Calculated properties

Compound  Symmetry  Case  Method  Average nearest-neighbor distance [Å]  Mg-site bond length averaged over the 12 nearest neighbours [Å]
Ta<sub>2</sub>AuMg intermetallic  Pmmm, #47  using the Ta<sub>2</sub>AuAg cell parameters  PBE  2.875  2.918